Simulation summary

the study of a defect in HSE06 (with r²SCAN+rVV10's lattice and size correction) run on ReTe2 (rhenium ditelluride) (P-1), Os at the Te position (Os(Te)) finished: EC − ED (HSE06) = 0.78 eV, HSE06 defect acceptor level above the VBM = 0.74 eV, ionisation energy of the defect's deepest level with respect to the nearer band edge (HSE06) = 0.12 eV